Computed values

compound; space group; case; method; AMSET electron mobility along the second-best axis at 300 K [cm² V⁻¹ s⁻¹]; fraction of electron scattering due to polar phonons in the pure crystal at 300 K [%]; inverse electron lifetime due to polar phonons in the impurity-free crystal at 300 K [per ps]; AMSET carrier mobility at an n-type doping level of 10¹⁹ cm⁻³ and T = 300 K [cm² V⁻¹ s⁻¹]; AMSET n-type conductivity at 300 K for n = 10¹⁹ cm⁻³ [S/cm]; AMSET power factor at 300 K and optimal electron doping along the most favourable axis [μW/(cm K²)]
B1 Li1 Si1; No. 216; temperature: 300, carriers: electrons, doping: 19; DFT-r2SCAN; 1287; 31; 1.5; 373; 598; 45.4